crystal & space group & system & method & remark & result \\
\hline
Σ41 (540)[001] symmetric tilt grain boundary in CsCl-type RhAl & - & - & PBEsol + Landauer transport & the same calculation in r2SCAN missed its lab check on pure metals' clean boundaries; a lower structure may exist & AR 1.57 fΩ m²; mean probability of electron backscattering at the interface 40.2 %; area-normalized Landauer conductance 0.2554 ×10¹⁵ S/m² \\
lead zirconate titanate 50/50 (Pb$_2$ZrTiO$_6$) & R3m & Si$_\text{Ti}$ & r2SCAN & this charge state isn't settled & nearest-neighbour Si–O distance, charge state +3 1.68 Å; Δr(Si) from the lattice site, q = +3 0.47 Å; nearest-neighbour Si–O distance, charge state +1 1.77 Å; Δr(Si) from the lattice site, q = +1 0.20 Å; nearest-neighbour Si–O distance, charge state 0 1.80 Å; Δr(Si) from the lattice site, q = 0 0.08 Å \\
gaseous GaH2F & - & name: fluorodihydridogallium & ωB97X-D3(BJ) & - & r(Ga-H) (center to ligand) 1.552 Å; Ga–F distance 1.763 Å; θ(F–Ga–H) 114 degrees; angle subtended at Ga by two H atoms 132 degrees \\
OH-terminated amorphous Al$_2$O$_3$ (7.2 OH nm⁻²) & - & reaction [C6H5N]H* + AlMe3 → [C6H5N]AlMe2* + CH4 (AlMe3 = trimethylaluminium) at a full inhibitor layer of aniline (bound by aniline + OH* → C6H6N* + H2O; 4.5 per nm²), 1.11 nm² cell & HSE06-D3(BJ)//r2SCAN+rVV10 & not checked against measurements; one patch of a glass that a learned potential made; the slab has a lower form & transition-state energy relative to the separated reactants 1.59 eV; activation barrier from the adsorbed state 2.10 eV; ΔE, separated reactants → adsorbed products 0.51 eV; overall reaction energy, separated reactants to separated products 0.04 eV \\
non-crystalline In-Ga oxide of metal composition In:Ga = 1:2 & - & O atom (bonded to 1 In and 2 Ga; 2.84 Å from the defect) at an O vacancy holding two H (charge 0; as two H on metals; the missing O was bonded to 4 Ga; nearest metals Ga at 1.6 Å, Ga at 2.1 Å, Ga at 2.3 Å, Ga at 2.3 Å and Ga at 3.2 Å) & r2SCAN & such values missed their lab check; a learned potential made the glass & nuclear quadrupole coupling constant C_Q of ¹⁷O 5.46 MHz; asymmetry parameter η of the electric field gradient tensor 0.47 \\
bare W(110) & - & ordered monolayer of the thiol C12H26S (R-SH → RS* + ½ H2, R = dodecyl), 4.04 molecules per nm², 2 per cell & BEEF-vdW on rev-vdW-DF2 geometries & this kind of calculation missed its lab check; such changes were mostly too negative & work function shift ΔΦ on coating -1.97 eV \\
elemental silicon (Si) & - & nearest-neighbor B$_\text{Si}$–Cr$_\text{i}$ pair, charge 0, spin 5/2, about C3v symmetry, nucleus: Cr with 1 B at 2.25 Å and 9 Si at 2.47 to 2.79 Å, part of the defect and with the most spin & DD-PBE0 on HSE06 geometries & not checked against measurements & ⁵³Cr quadrupolar coupling constant C$_Q$ 5.96 MHz \\
bare ($\bar{1}$11) surface of monoclinic HfO$_2$ & - & C atom (bonded to 3 H and Al, and to Hf of the surface) of intact adsorbed AlMe2Cl, coverage 0.76 per nm² & r2SCAN ΔSCF on r2SCAN+rVV10 geometries & its lab check passed, but had no case like this & BE(C 1s) relative to E$_{vac}$ of the surface prior to adsorption (single-line experimental calibration) 288.79 eV \\
a Si vacancy near the interface of SiO2 on Si(001) (model 3) & - & 8.8 Å into the Si from interface 2, at a site bonded to 4 Si & HSE06 & one site in one model; the defect moves or rebonds away from this site; this method missed its lab check & disproportionation energy U_eff for 2 D^q → D^(q+1) + D^(q−1), q = 0 0.73 eV \\
rutile (titanium(IV) oxide) & - & Fe$_\text{Ti}$, charge +2, spin 2, about Cs symmetry, nucleus: Ti with 6 O at 1.86 to 2.08 Å, 2.98 Å from the atom with the most spin & r2SCAN on HSE06 geometries & hardly checked against measurements for such a metal; in a test radical the isotropic part was over 25% off the all-electron value & isotropic HFCC of titanium-47 -2.25 MHz; titanium-47 axial hyperfine parameter b, defined by A∥ = a + 2b -0.48 MHz \\
H$_2$SO$_4$ + Mo(O)$_2$(OH)(OMo(O)$_2$(OH)) → S(O)$_2$(OH)(OMo(O)$_2$(OH)) + Mo(O)$_2$(OH)$_2$ (in aqueous solution) & - & undissociated molecules at 1 mol/L in pure water, no explicit solvent & LC-ωPBE-D3(BJ)/SMD//B3LYP-D4 & checked against only a few measurements & reaction Gibbs energy Δ$_r$G at 25 °C 17.7 kJ/mol \\
gas-phase dissociative electron attachment e⁻ + ZnH(iPr) → Zn(iPr) + H⁻ & - & - & CCSD(T)//ωB97X-D3(BJ) & not checked against measurements & thermochemical reaction threshold ΔE(0 K) 2.55 eV \\
an isolated pair of neutral S and Cs atoms & - & lowest electronic state found, spin-unrestricted & scalar-relativistic Hartree-Fock & unlike r2SCAN's & excess of α over β electrons at an interatomic distance of 0.25 Å 5; excess of α over β electrons at an interatomic distance of 0.4 Å 3; excess of α over β electrons at an interatomic distance of 0.45 Å 3; excess of α over β electrons at an interatomic distance of 0.6 Å 3 \\
decomposition of adsorbed CH$_3$C to adsorbed CH$_2$C and adsorbed H on silicon-terminated HfSi(210) (indexed with b < c < a) & - & - & harmonic transition-state theory on RPBE//rev-vdW-DF2 & - & base-10 logarithm of the forward reaction rate constant in s⁻¹ at 200 °C 7.0; base-10 logarithm of the forward reaction rate constant in s⁻¹ at 300 °C 8.0; base-10 logarithm of the forward reaction rate constant in s⁻¹ at 400 °C 8.7; log10 of the reverse reaction rate per site in s⁻¹ at unit coverages and 300 °C 9.8 \\
surface reaction MoO(NH$_3$)Cl(ads) → MoO(NH$_2$)Cl(ads) + H(ads) on the Mo/N-terminated (001) plane of β-Mo$_2$N & - & - & optB88-vdW//rev-vdW-DF2 & this method puts whole depositions too far uphill & energy change of the surface reaction, each species adsorbed on its own -0.42 eV \\
amorphous In-Ga-Zn oxide (In:Ga:Zn = 3:1:2) & - & In atom (bonded to 5 O; to 6 O without the defect; 2.48 Å from the defect) at an O vacancy holding two H (charge +2; as one H on metal and a hydroxyl; the missing O was bonded to 2 In and 1 Ga; nearest metals In at 2.1 Å, In at 2.4 Å, Ga at 2.4 Å, Ga at 3.2 Å and Zn at 3.5 Å) & LAK on r2SCAN geometries & such values missed their lab check, which had only other elements; a learned potential made the glass; the sign means little, as η is near 1 & ¹¹⁵In NMR quadrupolar coupling parameter C_Q -257 MHz \\
CH$_2$CH(CH$_2$)O* → CH$_2$CH(CH)O* + H* on Mo(321) & - & - & rev-vdW-DF2 & not checked against measurements & energy change of the surface reaction, each species adsorbed on its own -0.21 eV \\
2H-tungsten(IV) sulfide & - & Ag$_\text{W}$ & G₀W₀@r2SCAN + r2SCAN+rVV10 relaxation energies & less sure for a partly filled d or f shell; a lower state may be missing; not converged with the cell's size; not checked against measurements & ε(-/2-) − E$_v$ 1.17 eV \\
gaseous InCl2(NH2) & - & name: amidodichloroindium & ωB97X-D3(BJ) & - & Hirshfeld charge q(In) 0.68 e; charge on each chlorine atom by Hirshfeld partitioning -0.26 e; sum of Hirshfeld atomic charges in the amido ligand -0.17 e \\
gaseous B(GeH3)Cl2⁻ & - & doublet, anion of: dichloro(germyl)borane & ωB97X-D3(BJ) & - & B–Ge distance 2.029 Å; r(B-Cl) (center to ligand) 1.842 Å; angle subtended at B by two Cl atoms 113 degrees; θ(Cl–B–Ge) 116 degrees \\
gas-phase reaction ZrCl3(OMe) → ZrCl3 + OMe & - & - & PBE0-D3(BJ) & - & reactant Zr-O distance to the leaving group 1.863 Å; total Mayer-Wiberg bond order to the leaving ligand 1.17; relaxed force constant of the breaking bond 469 N/m; q$_{Bader}$(leaving ligand) in the reactant -0.55 e; vertical electronic dissociation energy (unrelaxed fragments) 507 kJ/mol \\
amorphous InGaZnO_x (In/Ga/Zn molar ratio 2/1/3) & - & H atom (neighbours Zn at 1.59 Å (which has 3 O), Zn at 1.65 Å (4 O); nearest O at 2.34 and 2.52 Å) at interstitial H (charge -1; as H on metal; nearest metals Zn at 1.6 Å, Zn at 1.7 Å, In at 2.9 Å, In at 3.1 Å and Zn at 3.3 Å) & HSE06 on r2SCAN geometries & such values missed their lab check, which had only other elements; a learned potential made the glass; usually not the lowest form at this charge & C_Q(²H) 0.078 MHz; asymmetry parameter η of the electric field gradient tensor 0.40 \\
gas-phase reaction CH3C(O)CHCO → CH3C(CH)O + CO & - & - & rev-vdW-DF2//PBE0-D3(BJ) & not checked against measurements; a ground state's spin is unsure & 298 K enthalpy of reaction 346.1 kJ/mol \\
gaseous FeF & - & name: iron monofluoride & PBE0-D3(BJ)//ωB97X-D3(BJ) & the quartet is spin-contaminated, so the true gap may differ much; a ground state's spin is unsure & E$_{elec}$(S = 3/2) − E$_{elec}$(S = 5/2) 0.34 eV \\